Calculated properties

With r²SCAN, we obtain for V₂CuSb₃ (P-4m2) a formation energy from the elements of -0.07 eV/atom.
With r²SCAN, we obtain for La3InGa2 (P4/mmm) an electron occupation of the 5p subshell per indium atom of 1.9, an occupied In 5p band center relative to the Fermi level of -1.45 eV, an electron occupation of the 4s subshell per gallium atom of 1.2, an occupied Ga 4s band center relative to the Fermi level of -5.92 eV, an electron occupation of the 4p subshell per gallium atom of 1.9 and an occupied Ga 4p band center relative to the Fermi level of -1.47 eV.